crystal & symmetry & case & functional & remark & result \\
\hline
spinel Cr$_2$HgSe$_4$ & - & - & PBEsol+DMFT & - & maximum dynamically screened moment of a d shell in the paramagnetic state 3.275 μB; largest instantaneous d-shell moment m$_{inst}$ 3.482 μB \\
BMn$_2$ & I4/mcm & Fe$_{Mn}$ center, 1 in 16 & PBEsol+DMFT & - & maximum dynamically screened moment of a d shell in the paramagnetic state 0.464 μB; largest instantaneous d-shell moment m$_{inst}$ 2.007 μB \\
delafossite CoO$_2$Pd & R$\bar{3}$m & - & PBEsol+DMFT & - & maximum dynamically screened moment of a d shell in the paramagnetic state 0.087 μB; largest instantaneous d-shell moment m$_{inst}$ 1.031 μB \\
CoGeSm & Pnma & (100) surface plane, 3.6 Å film & PBEsol+DMFT & - & maximum dynamically screened moment of a d shell in the paramagnetic state 0.152 μB; largest instantaneous d-shell moment m$_{inst}$ 1.405 μB \\
NiPt$_2$ & I4/mmm & (001) surface plane, 16.5 Å film & PBEsol+DMFT & - & maximum dynamically screened moment of a d shell in the paramagnetic state 0.411 μB; largest instantaneous d-shell moment m$_{inst}$ 1.085 μB; quasiparticle mass renormalisation 1.458 \\
ZrNiGe & P63mc & - & PBEsol+DMFT & - & maximum dynamically screened moment of a d shell in the paramagnetic state 0.050 μB; largest instantaneous d-shell moment m$_{inst}$ 1.017 μB; quasiparticle mass renormalisation 1.126 \\
Co$_2$Ga$_3$Mn & P4/mmm & neutral v$_{Mn}$ center, 24-atom cell & PBEsol+DMFT & - & maximum dynamically screened moment of a d shell in the paramagnetic state 2.922 μB; largest instantaneous d-shell moment m$_{inst}$ 3.208 μB \\
CoGaMnPt & F$\bar{4}$3m & (110) surface plane, 8.4 Å film & PBEsol+DMFT & - & maximum dynamically screened moment of a d shell in the paramagnetic state 3.902 μB; largest instantaneous d-shell moment m$_{inst}$ 3.999 μB \\
CrB-type BMn & - & - & PBEsol+DMFT & - & maximum dynamically screened moment of a d shell in the paramagnetic state 1.263 μB; largest instantaneous d-shell moment m$_{inst}$ 2.245 μB; quasiparticle mass renormalisation 3.098 \\
NbFe8Al3 & P3m1 & Si substituting for Al (next to 3 Al, 12 Fe and 1 Nb), 1 in 9 & PBEsol+DMFT & - & maximum dynamically screened moment of a d shell in the paramagnetic state 1.193 μB; largest instantaneous d-shell moment m$_{inst}$ 2.083 μB \\
Co9B2Ge4 & I-42m & neutral B vacancy, 30-atom cell & PBEsol+DMFT & - & maximum dynamically screened moment of a d shell in the paramagnetic state 0.390 μB; largest instantaneous d-shell moment m$_{inst}$ 1.460 μB \\
YCr4Cu3O12 & Im-3 & - & PBEsol+DMFT & - & maximum dynamically screened moment of a d shell in the paramagnetic state 2.239 μB; largest instantaneous d-shell moment m$_{inst}$ 2.601 μB \\
Fe6AlSi & P4/mmm & - & PBEsol+DMFT & - & maximum dynamically screened moment of a d shell in the paramagnetic state 1.659 μB; largest instantaneous d-shell moment m$_{inst}$ 2.257 μB \\
NdFe4Al8 & I4/mmm & neutral Al vacancy (14-fold site), 26-atom cell & PBEsol+DMFT & - & maximum dynamically screened moment of a d shell in the paramagnetic state 1.154 μB; largest instantaneous d-shell moment m$_{inst}$ 2.000 μB \\
Br$_6$CdMn$_2$ & C2/m & - & PBEsol+DMFT & - & maximum dynamically screened moment of a d shell in the paramagnetic state 4.872 μB; largest instantaneous d-shell moment m$_{inst}$ 4.885 μB \\
Cu$_2$LaO$_4$ & I4$_1$/a & - & PBEsol+DMFT & - & maximum dynamically screened moment of a d shell in the paramagnetic state 0.308 μB; largest instantaneous d-shell moment m$_{inst}$ 0.864 μB \\
AsCoNi & Pnma & - & PBEsol+DMFT & - & maximum dynamically screened moment of a d shell in the paramagnetic state 0.100 μB; largest instantaneous d-shell moment m$_{inst}$ 1.366 μB \\
Sr2FeAuO6 & R-3 & (11-20) surface, 11.2 Å film & PBEsol+DMFT & not the ground state & maximum dynamically screened moment of a d shell in the paramagnetic state 3.726 μB; largest instantaneous d-shell moment m$_{inst}$ 3.878 μB \\
Nb11CuO12 & I4/mmm & - & PBEsol+DMFT & - & maximum dynamically screened moment of a d shell in the paramagnetic state 0.102 μB; largest instantaneous d-shell moment m$_{inst}$ 1.578 μB \\
rhombohedral perovskite LaNiO$_3$ & - & Ca$_{Ni}$ center, 1 in 8 & PBEsol+DMFT & - & maximum dynamically screened moment of a d shell in the paramagnetic state 1.565 μB; largest instantaneous d-shell moment m$_{inst}$ 1.726 μB \\
Ba$_3$NiO$_4$ & R$\bar{3}$c & - & PBEsol+DMFT & - & maximum dynamically screened moment of a d shell in the paramagnetic state 1.882 μB; largest instantaneous d-shell moment m$_{inst}$ 1.926 μB \\
Pd3TlH & Pm-3m & Pb substituting for Tl, 1 in 7 & PBEsol+DMFT & - & maximum dynamically screened moment of a d shell in the paramagnetic state 0.018 μB; largest instantaneous d-shell moment m$_{inst}$ 0.679 μB \\
Nb$_4$NiP & P4/mcc & - & PBEsol+DMFT & - & maximum dynamically screened moment of a d shell in the paramagnetic state 0.090 μB; largest instantaneous d-shell moment m$_{inst}$ 1.740 μB \\
Ni3Al & P63/mmc & - & PBEsol+DMFT & - & maximum dynamically screened moment of a d shell in the paramagnetic state 0.145 μB; largest instantaneous d-shell moment m$_{inst}$ 0.999 μB \\